Computed values

We ran DFT (r2SCAN) on the (001) surface of Nb2B (space group I4/mcm) and found that its surface energy γ is 2.71 J/m^2.
When the (001) GaReGe surface (space group I4mm) is calculated with DFT (r2SCAN), the surface energy γ is 1.84 J/m^2.
When the (012) magnesium metaniobate surface (space group P2_1/c) is calculated with DFT (r2SCAN), the surface energy γ is 0.91 J/m^2.
When the (011) RuSi15B8P8 surface (space group C2) is calculated with DFT (r2SCAN) (remark: may be polar), the surface energy γ is 1.80 J/m^2.
When the (211) Tc2WHf surface (space group Fm-3m) is calculated with DFT (r2SCAN), the surface energy γ is 3.20 J/m^2.
When the (10-11) Th2Zn17-type Co17Y2 surface is calculated with DFT (r2SCAN), the surface energy γ is 2.03 J/m^2.
We ran DFT (r2SCAN) on the (151) MoNbB surface (space group Cmcm) and found that its surface energy γ is 3.19 J/m^2.
We ran DFT (r2SCAN) on the (0001) Pt3Pd5 surface (space group R-3m) and found that its surface energy γ is 1.61 J/m^2.
When the (12-32) surface of Ba4ZrO6 (space group R-3c) is calculated with DFT (r2SCAN), the surface energy γ is 0.75 J/m^2.
We ran DFT (r2SCAN) on the (010) MgBa2AsP surface (space group Cmc2_1) and found that its surface energy γ is 0.67 J/m^2.
When the (101) surface of AgCuZnSnTe4 (space group I-4) is calculated with r2SCAN+rVV10, the surface energy γ is 0.45 J/m^2.
We ran r2SCAN+rVV10 on the (111) V5Ge3 surface (space group I4/mcm) and found that its surface energy γ is 2.21 J/m^2.
We ran DFT (r2SCAN) on the (102) InAgMg2 surface (space group P4/mmm) and found that its surface energy γ is 0.64 J/m^2.
When the (112) surface of scheelite-type BaWO4 (space group I41/a) is calculated with r2SCAN+rVV10, the surface energy γ is 0.66 J/m^2.
We ran DFT (r2SCAN) on the (010) Ga2PdTb surface (space group Cmcm) and found that its surface energy γ is 1.21 J/m^2.
When the (100) PtBiSe surface (space group P2_13) is calculated with DFT (r2SCAN), the surface energy γ is 0.45 J/m^2.
We ran r2SCAN+rVV10 on the (110) BiIn2Se surface (space group P4/mmm) and found that its surface energy γ is 0.34 J/m^2.
When the (02-21) surface of B6P (space group R-3m) is calculated with r2SCAN+rVV10 (remark: may be polar), the surface energy γ is 3.25 J/m^2.
We ran DFT (r2SCAN) on the (10-14) surface of Ca2Pd3Ge (space group R-3m) and found that its surface energy γ is 1.05 J/m^2.
When the (151) surface of Hf2Ga2Al (space group Fdd2) is calculated with DFT (r2SCAN), the surface energy γ is 1.80 J/m^2.
When the (0001) In2SeS2 surface (space group P6_1) is calculated with DFT (r2SCAN) (remark: may be polar), the surface energy γ is 0.42 J/m^2.
We ran DFT (r2SCAN) on the (21-31) Chevrel phase Mo6ErS8 surface (remark: perhaps lowered by a distortion) and found that its surface energy γ is 0.65 J/m^2.
We ran r2SCAN+rVV10 on the (11-23) Bi2SbSe surface (space group R-3m) (remark: perhaps lowered by a distortion) and found that its surface energy γ is 0.30 J/m^2.
We ran DFT (r2SCAN) on the (201) surface of Th2FeB10 (space group Pbam) (no spin) and found that its surface energy γ is 1.98 J/m^2.